Calculated properties

1. gas-phase reaction Hf(CH3)2Cp2 + HOSiH2OSiH2OH → Hf(OSiH2OSiH2OH)(CH3)Cp2 + CH4, path: proton relay through the neighboring OH; second reactant: a molecular model of a pair of neighbouring silanols; surface modeled: silica: transition-state theory with Eckart tunneling on PBE0-D3(BJ)//ωB97X-D3(BJ) (remark: not checked against measurements; the direct proton transfer may be lower) log10(k∞/cm³ molecule⁻¹ s⁻¹) at 100 °C -18.3, log10(k∞/cm³ molecule⁻¹ s⁻¹) at 200 °C -18.2, log10(k∞/cm³ molecule⁻¹ s⁻¹) at 300 °C -18.1, log10(k∞/cm³ molecule⁻¹ s⁻¹) at 400 °C -18.0
2. the gas-phase oxidative addition Ir(CH2CHCH2)(CO)2 + SiH2Cl2 → Ir(CH2CHCH2)(SiH2Cl)Cl(CO)2: transition-state theory with Eckart tunneling on ωB97M-V//ωB97X-D3(BJ) (remark: this method missed its lab check on rates; may be far slower at low pressure) log10(k∞/cm³ molecule⁻¹ s⁻¹) at 100 °C -24.3, log10(k∞/cm³ molecule⁻¹ s⁻¹) at 200 °C -22.5, log10(k∞/cm³ molecule⁻¹ s⁻¹) at 300 °C -21.2, log10(k∞/cm³ molecule⁻¹ s⁻¹) at 400 °C -20.4
3. gas-phase abstraction Ru(CH2CHCHCH2)(PhEt) + H → Ru(cyclo[C(CHCH3)CHCHCHCHCH])(CH2CHCHCH2) + H2, PhEt: ethylbenzene: transition-state theory with Eckart tunneling on PBE0-D3(BJ)//ωB97X-D3(BJ) (remark: not checked against measurements) log10(k∞/cm³ molecule⁻¹ s⁻¹) at 100 °C -11.8, log10(k∞/cm³ molecule⁻¹ s⁻¹) at 200 °C -11.6, log10(k∞/cm³ molecule⁻¹ s⁻¹) at 300 °C -11.4, log10(k∞/cm³ molecule⁻¹ s⁻¹) at 400 °C -11.3
4. gas-phase reaction MoOF4 + cyclo[OSiH2OSiH2] → MoO(OSiH2OSiH2F)F3, second reactant: a molecular model of a siloxane ring of two Si; surface modeled: silica: transition-state theory with Eckart tunneling on r2SCAN-D4//ωB97X-D3(BJ) (remark: not checked against measurements; overstated, as the saddle lies below the reactants) log10(k∞/cm³ molecule⁻¹ s⁻¹) at 100 °C -10.9, log10(k∞/cm³ molecule⁻¹ s⁻¹) at 200 °C -11.6, log10(k∞/cm³ molecule⁻¹ s⁻¹) at 300 °C -12.1, log10(k∞/cm³ molecule⁻¹ s⁻¹) at 400 °C -12.4
5. gas-phase reaction HfI4 + SiF(OH)(OSiH3)2 → Hf(OSiF(OSiH3)2)I3 + HI, second reactant: a molecular model of a silanol beside a fluoride; surface modeled: silica: transition-state theory with Eckart tunneling on r2SCAN-D4//ωB97X-D3(BJ) (remark: not checked against measurements; another of the model's groups binds in the highest saddle, which may lie too low) log10(k∞/cm³ molecule⁻¹ s⁻¹) at 100 °C -17.8, log10(k∞/cm³ molecule⁻¹ s⁻¹) at 200 °C -17.6, log10(k∞/cm³ molecule⁻¹ s⁻¹) at 300 °C -17.4, log10(k∞/cm³ molecule⁻¹ s⁻¹) at 400 °C -17.3
6. the gas-phase reaction Hf(CH3O)(MeCp)2(CH3) + cyclo[NHSiH2NHSiH2] → Hf(NHSiH2NHSiH2OCH3)(MeCp)2(CH3), second reactant: a molecular model of a silazane ring of two Si; surface modeled: silicon nitride: transition-state theory with Eckart tunneling on ωB97M-V//ωB97X-D3(BJ) (remark: not checked against measurements; a structure keeps a stray imaginary mode; overstated, as the saddle lies below the reactants) log10(k∞/cm³ molecule⁻¹ s⁻¹) at 100 °C -15.2, log10(k∞/cm³ molecule⁻¹ s⁻¹) at 200 °C -15.5, log10(k∞/cm³ molecule⁻¹ s⁻¹) at 300 °C -15.7, log10(k∞/cm³ molecule⁻¹ s⁻¹) at 400 °C -15.8
7. the gas-phase reaction HfI4 + Si(OH)3(Si(OH)3) → Hf(Si(OH)3)I3 + SiI(OH)3, second reactant: a molecular model of an oxygen vacancy, which is an Si-Si bond; surface modeled: silica: transition-state theory with Eckart tunneling on ωB97M-V//ωB97X-D3(BJ) (remark: not checked against measurements; the pair has a much lower bound form, so the molecule may stay on the site instead; another of the model's groups binds in the highest saddle, which may lie too low) log10(k∞/cm³ molecule⁻¹ s⁻¹) at 100 °C -23.2, log10(k∞/cm³ molecule⁻¹ s⁻¹) at 200 °C -21.8, log10(k∞/cm³ molecule⁻¹ s⁻¹) at 300 °C -20.8, log10(k∞/cm³ molecule⁻¹ s⁻¹) at 400 °C -20.1
8. silylation channel of the gas-phase GeH4 + Si2H6 reaction leading to GeH3SiH3 + SiH4: transition-state theory with Eckart tunneling on ωB97M-V//ωB97X-D3(BJ) (remark: not checked against measurements) log10(k∞/cm³ molecule⁻¹ s⁻¹) at 100 °C -54.0, log10(k∞/cm³ molecule⁻¹ s⁻¹) at 200 °C -45.1, log10(k∞/cm³ molecule⁻¹ s⁻¹) at 300 °C -39.3, log10(k∞/cm³ molecule⁻¹ s⁻¹) at 400 °C -35.2
9. gas-phase reaction Mo(MeCp)(CO)2(NO) + Si(OH)(NH2)3 → Mo(OSi(NH2)3)(CO)2(NO) + MeCpH, second reactant: a molecular model of a silanol on nitride; surface modeled: silicon nitride; MeCpH: 1-methylcyclopentadiene: transition-state theory with Eckart tunneling on ωB97M-V//ωB97X-D3(BJ) (remark: not checked against measurements; another of the model's groups binds in the highest saddle, which may lie too low; part of the path wasn't followed, so the barrier may be higher) log10(k∞/cm³ molecule⁻¹ s⁻¹) at 100 °C -27.2, log10(k∞/cm³ molecule⁻¹ s⁻¹) at 200 °C -25.1, log10(k∞/cm³ molecule⁻¹ s⁻¹) at 300 °C -23.7, log10(k∞/cm³ molecule⁻¹ s⁻¹) at 400 °C -22.7
10. metathesis reaction WF6 + Al(CH3)3 → W(CH3)F5 + Al(CH3)2F in the gas phase: transition-state theory with Eckart tunneling on ωB97M-V//ωB97X-D3(BJ) (remark: not checked against measurements) log10(k∞/cm³ molecule⁻¹ s⁻¹) at 100 °C -18.4, log10(k∞/cm³ molecule⁻¹ s⁻¹) at 200 °C -17.6, log10(k∞/cm³ molecule⁻¹ s⁻¹) at 300 °C -17.0, log10(k∞/cm³ molecule⁻¹ s⁻¹) at 400 °C -16.6
11. gas-phase reaction RuO4 + HOSiH2OSiH2OH → RuO3(OSiH2OSiH2OH)(OH), second reactant: a molecular model of a pair of neighbouring silanols; surface modeled: silica: transition-state theory with Eckart tunneling on ωB97M-V//ωB97X-D3(BJ) (remark: not checked against measurements; a proton relay through the neighboring OH wasn't searched, and can be far lower) log10(k∞/cm³ molecule⁻¹ s⁻¹) at 100 °C -31.1, log10(k∞/cm³ molecule⁻¹ s⁻¹) at 200 °C -27.8, log10(k∞/cm³ molecule⁻¹ s⁻¹) at 300 °C -25.6, log10(k∞/cm³ molecule⁻¹ s⁻¹) at 400 °C -24.0
12. metathesis reaction SiCl4 + AlH3 → SiHCl3 + AlH2Cl in the gas phase: transition-state theory with Eckart tunneling on PBE0-D3(BJ)//ωB97X-D3(BJ) (remark: not checked against measurements) log10(k∞/cm³ molecule⁻¹ s⁻¹) at 100 °C -13.3, log10(k∞/cm³ molecule⁻¹ s⁻¹) at 200 °C -13.3, log10(k∞/cm³ molecule⁻¹ s⁻¹) at 300 °C -13.3, log10(k∞/cm³ molecule⁻¹ s⁻¹) at 400 °C -13.2
13. gas-phase reaction between GeCl4 and atomic H yielding GeCl3 and HCl by abstraction: transition-state theory with Eckart tunneling on PW6B95-D3(BJ)//ωB97X-D3(BJ) log10(k∞/cm³ molecule⁻¹ s⁻¹) at 100 °C -14.0, log10(k∞/cm³ molecule⁻¹ s⁻¹) at 200 °C -13.2, log10(k∞/cm³ molecule⁻¹ s⁻¹) at 300 °C -12.6, log10(k∞/cm³ molecule⁻¹ s⁻¹) at 400 °C -12.1
14. gas-phase reaction Si(CH3)3(N(CH3)2) + C6H5OH → Si(CH3)3(OC6H5) + HN(CH3)2, second reactant: a molecular model of a phenolic hydroxyl; surface modeled: an oxidised carbon mask, or a resist: transition-state theory with Eckart tunneling on r2SCAN-D4//ωB97X-D3(BJ) (remark: not checked against measurements; part of the path wasn't followed, so the barrier may be higher) log10(k∞/cm³ molecule⁻¹ s⁻¹) at 100 °C -22.6, log10(k∞/cm³ molecule⁻¹ s⁻¹) at 200 °C -21.4, log10(k∞/cm³ molecule⁻¹ s⁻¹) at 300 °C -20.5, log10(k∞/cm³ molecule⁻¹ s⁻¹) at 400 °C -19.9
15. silylation channel of the gas-phase MoO2I2 + SiH4 reaction leading to MoO2(SiH3)I + HI: transition-state theory with Eckart tunneling on CCSD(T)//ωB97X-D3(BJ) (remark: not checked against measurements; its basis overbinds saddles with such heavy atoms, so the barrier is probably too low) log10(k∞/cm³ molecule⁻¹ s⁻¹) at 100 °C -34.9, log10(k∞/cm³ molecule⁻¹ s⁻¹) at 200 °C -30.2, log10(k∞/cm³ molecule⁻¹ s⁻¹) at 300 °C -27.0, log10(k∞/cm³ molecule⁻¹ s⁻¹) at 400 °C -24.8
16. metathesis reaction SiF4 + AlCl3 → SiClF3 + AlCl2F in the gas phase: transition-state theory with Eckart tunneling on r2SCAN-D4//ωB97X-D3(BJ) (remark: not checked against measurements) log10(k∞/cm³ molecule⁻¹ s⁻¹) at 100 °C -17.1, log10(k∞/cm³ molecule⁻¹ s⁻¹) at 200 °C -16.5, log10(k∞/cm³ molecule⁻¹ s⁻¹) at 300 °C -16.0, log10(k∞/cm³ molecule⁻¹ s⁻¹) at 400 °C -15.7
17. the gas-phase reaction Al(CH3)3 + HOSiH2OSiH2OH → Al(OSiH2OSiH2OH)(CH3)2 + CH4, second reactant: a molecular model of a pair of neighbouring silanols; surface modeled: silica: transition-state theory with Eckart tunneling on CCSD(T)//ωB97X-D3(BJ) (remark: not checked against measurements; a proton relay through the neighboring OH wasn't searched, and can be far lower; overstated, as the saddle lies below the reactants) log10(k∞/cm³ molecule⁻¹ s⁻¹) at 100 °C -13.1, log10(k∞/cm³ molecule⁻¹ s⁻¹) at 200 °C -13.7, log10(k∞/cm³ molecule⁻¹ s⁻¹) at 300 °C -14.0, log10(k∞/cm³ molecule⁻¹ s⁻¹) at 400 °C -14.2
18. formation of Ru(NH2)2(CO)3 from Ru(CO)3 and N2H4 by gas-phase oxidative addition: transition-state theory with Eckart tunneling on ωB97M-V//ωB97X-D3(BJ) (remark: this method missed its lab check on rates; spin-contaminated; a lower saddle may exist; may be far slower at low pressure) log10(k∞/cm³ molecule⁻¹ s⁻¹) at 100 °C -15.7, log10(k∞/cm³ molecule⁻¹ s⁻¹) at 200 °C -15.5, log10(k∞/cm³ molecule⁻¹ s⁻¹) at 300 °C -15.4, log10(k∞/cm³ molecule⁻¹ s⁻¹) at 400 °C -15.2
19. gas-phase reaction HfCpCl3 + SiH(NH2)3 → HfHCl3 + Si(NH2)3(cyclo[CHCHCHCHCH]), second reactant: a molecular model of a hydride on nitride; surface modeled: silicon nitride: transition-state theory with Eckart tunneling on ωB97M-V//ωB97X-D3(BJ) (remark: not checked against measurements; another of the model's groups binds in the highest saddle, which may lie too low) log10(k∞/cm³ molecule⁻¹ s⁻¹) at 100 °C -36.2, log10(k∞/cm³ molecule⁻¹ s⁻¹) at 200 °C -32.1, log10(k∞/cm³ molecule⁻¹ s⁻¹) at 300 °C -29.5, log10(k∞/cm³ molecule⁻¹ s⁻¹) at 400 °C -27.6
20. SiH2(CH3)2 + OH → SiH2(CH2)(CH3) + H2O (abstraction, gas phase): transition-state theory with Eckart tunneling on PBE0-D3(BJ)//ωB97X-D3(BJ) log10(k∞/cm³ molecule⁻¹ s⁻¹) at 100 °C -10.9, log10(k∞/cm³ molecule⁻¹ s⁻¹) at 200 °C -11.1, log10(k∞/cm³ molecule⁻¹ s⁻¹) at 300 °C -11.3, log10(k∞/cm³ molecule⁻¹ s⁻¹) at 400 °C -11.3
21. the gas-phase silylation WF6 + Si2Cl6 → W(SiCl3)F5 + SiCl3F: transition-state theory with Eckart tunneling on PBE0-D3(BJ)//ωB97X-D3(BJ) (remark: not checked against measurements) log10(k∞/cm³ molecule⁻¹ s⁻¹) at 100 °C -50.6, log10(k∞/cm³ molecule⁻¹ s⁻¹) at 200 °C -43.2, log10(k∞/cm³ molecule⁻¹ s⁻¹) at 300 °C -38.3, log10(k∞/cm³ molecule⁻¹ s⁻¹) at 400 °C -34.8
22. metathesis reaction WF6 + BH3 → WHF5 + BH2F in the gas phase: transition-state theory with Eckart tunneling on ωB97M-V//ωB97X-D3(BJ) (ωB97X-V for some structures) (remark: not checked against measurements) log10(k∞/cm³ molecule⁻¹ s⁻¹) at 100 °C -17.1, log10(k∞/cm³ molecule⁻¹ s⁻¹) at 200 °C -16.1, log10(k∞/cm³ molecule⁻¹ s⁻¹) at 300 °C -15.5, log10(k∞/cm³ molecule⁻¹ s⁻¹) at 400 °C -15.0
23. gas-phase abstraction Ru(C6H6)(chd) + CH3 → Ru(cyclo[CH2CHCHCHCHCH])(C6H6) + CH4, chd: 1,3-cyclohexadiene: transition-state theory with Eckart tunneling on PBE0-D3(BJ)//ωB97X-D3(BJ) (remark: not checked against measurements) log10(k∞/cm³ molecule⁻¹ s⁻¹) at 100 °C -16.1, log10(k∞/cm³ molecule⁻¹ s⁻¹) at 200 °C -15.7, log10(k∞/cm³ molecule⁻¹ s⁻¹) at 300 °C -15.3, log10(k∞/cm³ molecule⁻¹ s⁻¹) at 400 °C -15.0
24. gas-phase reaction HfCl4 + Si(OSiH3)3 → HfCl3 + SiCl(OSiH3)3, second reactant: a molecular model of an E′ centre, which is a threefold Si with an unpaired electron; surface modeled: silica: transition-state theory with Eckart tunneling on r2SCAN-D4//ωB97X-D3(BJ) (remark: not checked against measurements; another of the model's groups binds in the highest saddle, which may lie too low; overstated, as the saddle lies below the reactants; strong spin-orbit coupling is left out) log10(k∞/cm³ molecule⁻¹ s⁻¹) at 100 °C -14.9, log10(k∞/cm³ molecule⁻¹ s⁻¹) at 200 °C -15.2, log10(k∞/cm³ molecule⁻¹ s⁻¹) at 300 °C -15.3, log10(k∞/cm³ molecule⁻¹ s⁻¹) at 400 °C -15.4
25. the gas-phase reaction Ru(EtCp)(dmpd) + Si(OH)4 → Ru(OSi(OH)3)(dmpd) + EtCpH, second reactant: a molecular model of a silanol, in a model with no Si-H; surface modeled: silica; EtCpH: 1-ethylcyclopentadiene, dmpd: 2,4-dimethylpentadienyl: transition-state theory with Eckart tunneling on r2SCAN-D4//ωB97X-D3(BJ) (remark: not checked against measurements; part of the path wasn't followed, so the barrier may be higher) log10(k∞/cm³ molecule⁻¹ s⁻¹) at 100 °C -32.8, log10(k∞/cm³ molecule⁻¹ s⁻¹) at 200 °C -28.7, log10(k∞/cm³ molecule⁻¹ s⁻¹) at 300 °C -26.5, log10(k∞/cm³ molecule⁻¹ s⁻¹) at 400 °C -24.9
26. gas-phase reaction SiCl3(CH2CH2CH3) + cyclo[NHSiH2NHSiH2] → SiCl2(CH2CH2CH3)(cyclo[NSiH2NHSiH2]) + HCl, second reactant: a molecular model of a silazane ring of two Si; surface modeled: silicon nitride: transition-state theory with Eckart tunneling on r2SCAN-D4//ωB97X-D3(BJ) (remark: not checked against measurements; a structure keeps a stray imaginary mode; part of the path wasn't followed, so the barrier may be higher) log10(k∞/cm³ molecule⁻¹ s⁻¹) at 100 °C -23.0, log10(k∞/cm³ molecule⁻¹ s⁻¹) at 200 °C -21.6, log10(k∞/cm³ molecule⁻¹ s⁻¹) at 300 °C -20.6, log10(k∞/cm³ molecule⁻¹ s⁻¹) at 400 °C -19.9
27. gas-phase reaction between Al(CH3)3 and atomic H yielding Al(CH2)(CH3)2 and H2 by abstraction: transition-state theory with Eckart tunneling on CCSD(T)//ωB97X-D3(BJ) (remark: this method's rates of abstraction were about tenfold off measurements) log10(k∞/cm³ molecule⁻¹ s⁻¹) at 100 °C -13.9, log10(k∞/cm³ molecule⁻¹ s⁻¹) at 200 °C -13.2, log10(k∞/cm³ molecule⁻¹ s⁻¹) at 300 °C -12.6, log10(k∞/cm³ molecule⁻¹ s⁻¹) at 400 °C -12.2
28. gas-phase ligand exchange Ru(acac)2(CO)2 + SiH2Cl2 → Ru(acac)Cl(CO)2 + SiH2ClOC(CH3)(CHC(CH3)(O)), acac: acetylacetonate: transition-state theory with Eckart tunneling on ωB97M-V//ωB97X-D3(BJ) (ωB97X-V for some structures) (remark: not checked against measurements) log10(k∞/cm³ molecule⁻¹ s⁻¹) at 100 °C -26.6, log10(k∞/cm³ molecule⁻¹ s⁻¹) at 200 °C -24.2, log10(k∞/cm³ molecule⁻¹ s⁻¹) at 300 °C -22.7, log10(k∞/cm³ molecule⁻¹ s⁻¹) at 400 °C -21.6
29. silylation channel of the gas-phase SiH2Cl2 + SiH4 reaction leading to SiH3SiHCl2 + H2: transition-state theory with Eckart tunneling on r2SCAN-D4//ωB97X-D3(BJ) (remark: not checked against measurements) log10(k∞/cm³ molecule⁻¹ s⁻¹) at 100 °C -47.4, log10(k∞/cm³ molecule⁻¹ s⁻¹) at 200 °C -40.2, log10(k∞/cm³ molecule⁻¹ s⁻¹) at 300 °C -35.4, log10(k∞/cm³ molecule⁻¹ s⁻¹) at 400 °C -32.0
30. gas-phase reaction Si(CH3)3(OCH3) + cyclo[NHSiH2NHSiH2] → Si(CH3)3(NHSiH2NHSiH2OCH3), second reactant: a molecular model of a silazane ring of two Si; surface modeled: silicon nitride: transition-state theory with Eckart tunneling on ωB97M-V//ωB97X-D3(BJ) (remark: not checked against measurements; a structure keeps a stray imaginary mode) log10(k∞/cm³ molecule⁻¹ s⁻¹) at 100 °C -24.1, log10(k∞/cm³ molecule⁻¹ s⁻¹) at 200 °C -22.6, log10(k∞/cm³ molecule⁻¹ s⁻¹) at 300 °C -21.6, log10(k∞/cm³ molecule⁻¹ s⁻¹) at 400 °C -20.9
31. metathesis reaction Ir(CH2CHCH2)(CO)3 + SiH2Cl2 → IrCl(CO)3 + SiH2ClCH2CHCH2 in the gas phase: transition-state theory with Eckart tunneling on ωB97M-V//ωB97X-D3(BJ) (remark: not checked against measurements; part of the path wasn't followed, so the barrier may be higher) log10(k∞/cm³ molecule⁻¹ s⁻¹) at 100 °C -30.5, log10(k∞/cm³ molecule⁻¹ s⁻¹) at 200 °C -27.3, log10(k∞/cm³ molecule⁻¹ s⁻¹) at 300 °C -25.2, log10(k∞/cm³ molecule⁻¹ s⁻¹) at 400 °C -23.7
32. the gas-phase abstraction PtCl2(CO)2 + H → PtCl(CO)2 + HCl: transition-state theory with Eckart tunneling on ωB97M-V//ωB97X-D3(BJ) (remark: not checked against measurements; in ωB97M-V at 300 °C it's limited by collisions, so only an upper bound; overstated, as the saddle lies below the reactants; strong spin-orbit coupling is left out) log10(k∞/cm³ molecule⁻¹ s⁻¹) at 100 °C -8.7, log10(k∞/cm³ molecule⁻¹ s⁻¹) at 200 °C -8.6, log10(k∞/cm³ molecule⁻¹ s⁻¹) at 300 °C -8.6, log10(k∞/cm³ molecule⁻¹ s⁻¹) at 400 °C -8.5